crystal & symmetry & system & method & remark & result \\
\hline
aqueous conversion of [Al(C9H6NO)(H2O)4]²⁺ (octahedral, singlet, ligand bound by 1 phenolic O and 1 ring N) to [Al(C9H7NO)(OH)(H2O)4]²⁺ (octahedral, singlet, ligand bound by 1 phenolic O, protonated at ring N) & - & balanced by liquid water; ligand, in any protonation state: 8-hydroxyquinolinate & PBE0-D3(BJ)/SMD//B3LYP-D4 with no outer waters & not checked against measurements & standard Gibbs energy change at 25 °C 8.0 kJ/mol \\
amorphous In-Ga-Zn oxide (In:Ga:Zn = 3:1:1) & - & In atom (bonded to 6 O; 3.57 Å from the defect) at interstitial H (charge -1; as H on metal; nearest metals Zn at 1.6 Å, Ga at 1.8 Å, In at 3.1 Å, In at 3.3 Å and In at 3.3 Å) & r2SCAN & such values missed their lab check, which had only other elements; a learned potential made the glass; usually not the lowest form at this charge & quadrupole coupling C_Q of ¹¹⁵In -133 MHz; field-gradient asymmetry η 0.53 \\
NiSi (nickel silicide) & Pnma & vacancy-mediated Cd diffusion, substitutional on the Si site, paired with a Si vacancy, b < a < c setting & r2SCAN & not checked against measurements; an upper bound; activation energies built on it missed their lab check & migration barrier (along [010]) 1.50 eV; upper bound on the migration barrier (in all three dimensions) 1.77 eV; top of the highest hop in which the guest moves (above the lowest guest-vacancy pair) 0.33 eV \\
Ga vacancy near the GaN(0001)/Al$_2$SiO$_5$ interface & - & depth 6.1 Å in GaN, interface 1 = Ga-polar (0001) GaN meeting Al$_2$SiO$_5$, 4 N nearest neighbours & HSE06 & one site in one model; the defect moves or rebonds away from this site & net spin moment (charge state +2) 1 μB; shortest distance across the vacancy, N-N (charge state +2) 1.43 Å; largest Hirshfeld spin of one atom, on N (charge state +2) 0.59 μB \\